Within r2SCAN on r2SCAN+rVV10 geometries, one Ne atom in amorphous SiBCN containing 8 atomic percent hydrogen (modeled as Si28B24N54C8H10) (site: bottleneck of one cell, ring atoms: 3 Si, 4 B, 1 C, 6 N, center to nearest atom of undisturbed glass: 1.41 Å, closest contact: Ne–H 1.88 Å) (remark: not checked against measurements; the glass is a bond-switching model) is found to have a permeation barrier (highest point on the lowest-barrier path through the glass, relative to the free gas) of 0.89 eV and an E_a for diffusion (highest transition state on the easiest route through the glass vs. the most stable site) of 0.95 eV.
Within r2SCAN on r2SCAN+rVV10 geometries, one H2O molecule in amorphous Ta2O5 (remark: not checked against measurements; a learned potential made the glass; for the intact gas, which may also react with the glass; in some cells a lower path may be missing, or the top is approximate, as no saddle converged, or the gas reacts beyond the saddle, or one of the path's saddles is unconfirmed, so the barrier may be too low) is found to have a median permeation activation energy E_P (5 cells, maximum along the most favorable pathway through the glass, measured from the free gas) of 1.20 eV and a 5-cell median of the bottleneck energy on the easiest diffusion path through the glass, relative to the most stable site of 2.02 eV.
Within PBE0-D3(BJ) on r2SCAN+rVV10 geometries, one NO molecule in SiO2 in non-crystalline form (remark: not checked against measurements; a learned potential made the glass; the search can miss sites where the gas takes an electron or reacts) is found to have a median permeation activation energy E_P (5 cells, maximum along the most favorable pathway through the glass, measured from the free gas) of 0.68 eV and a 5-cell median of the bottleneck energy on the easiest diffusion path through the glass, relative to the most stable site of 0.94 eV.
Within r2SCAN+rVV10, one CO2 molecule in BPSG dielectric containing three boron and two phosphorus atoms per 14 silicon atoms (represented by Si28B6P4O75) (remark: not checked against measurements; the glass is a bond-switching model) is found to have a median permeation activation energy E_P (5 cells, maximum along the most favorable pathway through the glass, measured from the free gas) of 0.76 eV, a median ZPE-corrected permeation barrier over 5 cells, from the free gas to the highest point of the easiest path through the amorphous network of 0.81 eV, a 5-cell median of the bottleneck energy on the easiest diffusion path through the glass, relative to the most stable site of 1.28 eV and an E_diff incl. ZPE (top of easiest path through the glass vs. lowest site, median of 5 cells) of 1.30 eV.
Within r2SCAN+rVV10, one H2 molecule in Si4O5N2 in non-crystalline form (remark: not checked against measurements; a learned potential made the glass; in some cells the top is approximate, as no saddle converged) is found to have a median permeation activation energy E_P (5 cells, maximum along the most favorable pathway through the glass, measured from the free gas) of 0.58 eV, a median ZPE-corrected permeation barrier over 5 cells, from the free gas to the highest point of the easiest path through the amorphous network of 0.73 eV, a 5-cell median of the bottleneck energy on the easiest diffusion path through the glass, relative to the most stable site of 0.72 eV and an E_diff incl. ZPE (top of easiest path through the glass vs. lowest site, median of 5 cells) of 0.80 eV.
Within rev-vdW-DF2 on r2SCAN+rVV10 geometries, one CO molecule in non-crystalline SiCN hydrogenated to 39 at.% H (cell formula Si36N22C28H54) (at one cell's bottleneck, in a ring of 12 Si, 5 C and 7 N atoms, centred 1.38 Å from the nearest atom of the undisturbed glass, closest contact C to H 2.02 Å) (remark: not checked against measurements; the glass is a bond-switching model; for the intact gas, which may also react with the glass) is found to have a permeation barrier (highest point on the lowest-barrier path through the glass, relative to the free gas) of 1.40 eV and an E_a for diffusion (highest transition state on the easiest route through the glass vs. the most stable site) of 1.78 eV.
Within rev-vdW-DF2 on r2SCAN+rVV10 geometries, one NO molecule in amorphous SiN:H network in which H makes up 20% of the atoms (Si44N62H26 cell) (at the limiting aperture of a single model cell, centered 1.28 Å from the closest atom of the undeformed glass, with a nearest contact of 2.04 Å from diffusant O to network H) (remark: not checked against measurements; the glass is a bond-switching model; the search can miss sites where the gas takes an electron or reacts; for the intact gas, which may also react with the glass; the gas reacts beyond the saddle) is found to have a permeation barrier (highest point on the lowest-barrier path through the glass, relative to the free gas) of 2.57 eV and an E_a for diffusion (highest transition state on the easiest route through the glass vs. the most stable site) of 3.05 eV.
One NO molecule in amorphous SiOCN containing 11 atomic percent hydrogen (modeled as Si40O40N18C10H14) (at one cell's bottleneck, in a ring of 8 Si, 1 C, 2 N and 5 O atoms, centred 2.2 Å from the nearest atom of the undisturbed glass, closest contact O to H 2.24 Å) was studied in rev-vdW-DF2 on r2SCAN+rVV10 geometries (remark: not checked against measurements; the glass is a bond-switching model; the search can miss sites where the gas takes an electron or reacts; the top is approximate, as no saddle converged), where its permeation barrier (highest point on the lowest-barrier path through the glass, relative to the free gas) equals 0.12 eV and its E_a for diffusion (highest transition state on the easiest route through the glass vs. the most stable site) equals 0.43 eV.
One CO2 molecule in H-free amorphous silicon oxycarbide with 9 at.% C (Si42C10O64 model) (at the limiting aperture of a single model cell, centered 2.83 Å from the closest atom of the undeformed glass, with a nearest contact of 2.84 Å from diffusant C to network O) was studied in rev-vdW-DF2 on r2SCAN+rVV10 geometries (remark: not checked against measurements; the glass is a bond-switching model; for the intact gas, which may also react with the glass; one of the path's saddles is unconfirmed, so the barrier may be too low), where its permeation barrier (highest point on the lowest-barrier path through the glass, relative to the free gas) equals -0.20 eV and its E_a for diffusion (highest transition state on the easiest route through the glass vs. the most stable site) equals 0.16 eV.
Within r2SCAN+rVV10, one HF molecule in sp²-bonded amorphous BN (at the limiting aperture of a single model cell, centered 1.84 Å from the closest atom of the undeformed glass, with a nearest contact of 1.88 Å from diffusant H to network N) (remark: not checked against measurements; the glass is a bond-switching model; for the intact gas, which may also react with the glass; the gas reacts beyond the saddle) is found to have a permeation barrier (highest point on the lowest-barrier path through the glass, relative to the free gas) of 2.27 eV, an E_a for diffusion (highest transition state on the easiest route through the glass vs. the most stable site) of 2.89 eV and a zero-point energy correction to the permeation barrier of 0.06 eV.
Within PBE0-D3(BJ) on r2SCAN+rVV10 geometries, one NH3 molecule in hydrogenated a-Si containing 10 atomic percent hydrogen (represented by H12Si108) (passing through the 10-membered silicon ring at one cell's bottleneck, centered 1.32 Å from the nearest atom of the glass before gas insertion, closest approach H to H 1.62 Å) (remark: not checked against measurements; a learned potential made the glass; for the intact gas, which may also react with the glass; a lower path may be missing) is found to have a permeation barrier (highest point on the lowest-barrier path through the glass, relative to the free gas) of 3.12 eV and an E_a for diffusion (highest transition state on the easiest route through the glass vs. the most stable site) of 4.38 eV.
One H2O molecule in methylated silica glass (SiCOH) with equal numbers of methyl groups and Si atoms (simulation cell Si22C22O33H66) (at the limiting aperture of a single model cell, centered 1.71 Å from the closest atom of the undeformed glass, with a nearest contact of 1.87 Å from diffusant H to network O) was studied in r2SCAN+rVV10 (remark: not checked against measurements; the glass is a bond-switching model; a lower path may be missing), where its permeation barrier (highest point on the lowest-barrier path through the glass, relative to the free gas) equals -0.14 eV, its E_a for diffusion (highest transition state on the easiest route through the glass vs. the most stable site) equals 0.42 eV and its zero-point energy correction to the permeation barrier equals 0.10 eV.